Calculations on a freestanding sheet of IrNiSe4 (space group C2/m) (3 layers) with r2SCAN+D3(BJ) yield a density of electronic states g(E) within roughly 0.2 eV on either side of the Fermi level of 0.513 states/eV per atom. Calculations on substitutional Br on the Te site in chalcopyrite AgInTe2 (1 in 16) with DFT (r2SCAN) yield a substitution energy E_sub of 0.4 eV. Calculations on the SrAlSiH (11-20) surface (space group P3m1) (8.4 Å film) with DFT (r2SCAN) yield a surface energy of 1.0 J m-2. Calculations on Ga4AlP4Sb (space group Cm) with hybrid DFT (HSE06) yield an average volume per atom of 22 Å³/atom.